[HSE06//r2SCAN+rVV10] initially bare β-Si3N4(10-10), after adsorbing 4.5 HBr per nm², 1.32 nm² cell (remark: a rebuilt layer, which a real surface needn't reach): E_HOMO of the slab's top half (vs. vacuum level) = -6.90 eV, conduction band edge of the slab's upper half on the absolute (vacuum) scale = -1.59 eV